Computed values

When the gas-phase dissociative electron attachment e⁻ + YCl3(PMe3) → YCl2(PMe3) + Cl⁻ is calculated with ωB97M-V//ωB97X-D3(BJ) (remark: not checked against measurements), the thermodynamic threshold (T = 0 K) is 2.25 eV.
When the gas-phase dissociative electron attachment e⁻ + LaCp2(SiH3) → LaCp(SiH3)⁻ + Cp is calculated with r²SCAN-D4//ωB97X-D3(BJ) (remark: not checked against measurements; a ground state's spin is unsure), the thermodynamic threshold (T = 0 K) is 3.33 eV.
When the gas-phase dissociative electron attachment e⁻ + AlCl2(iPr-amd) → AlCl(iPr-amd) + Cl⁻ (iPr-amd: N,N'-diisopropylacetamidinato) is calculated with PBE0-D3(BJ)//ωB97X-D3(BJ) (remark: not checked against measurements), the thermodynamic threshold (T = 0 K) is 1.75 eV.
We ran PBE0-D3(BJ)//ωB97X-D3(BJ) on the gas-phase dissociative electron attachment e⁻ + SeMePh → SePh⁻ + CH3 (remark: not checked against measurements) and found that its thermodynamic threshold (T = 0 K) is 0.31 eV.